According to MACE-MPA-0 (machine-learned potential), Mg₃CdO₄ (space group Pmm2, no. 25) has an enthalpy of formation of -2.31 eV/atom.

At the HSE06 hybrid DFT level, In₂Ga₃As₄Sb (space group Cm, no. 8) shows an enthalpy of formation of -0.36 eV/atom.

At the r2SCAN+D3(BJ)-ATM level, Mo₂RuCu (space group P4mm, no. 99) shows an enthalpy of formation of 0.23 eV/atom.

At the r2SCAN meta-GGA level, InB₄PAs₄ (space group I4̄, no. 82) shows an enthalpy of formation of -0.02 eV/atom.